DFT results

| Compound | Symmetry | System | Method | Ionization energy [eV] |
|---|---|---|---|---|
| Be3N2 | #194 | (10-10) facet, 9.8 Å film | DFT-LDA | 4.96 |